amorphous InGaZnO4 of low density (4.75 g/cm³), Zn atom (bonded to 4 O at 1.90 to 2.02 Å), defect-free, quenched sample 2 by DFT-r2SCAN (remark: such values missed their lab check; a learned potential made the glass) → ⁶⁷Zn quadrupole coupling constant (C_Q) 22.0 MHz, asymmetry parameter of the nuclear quadrupole interaction 0.37